Calculated properties

Br6 Li1 Lu1 Rb2 [#225]
functional: r2SCAN+SOC
SO split-off energy: 0.28 eV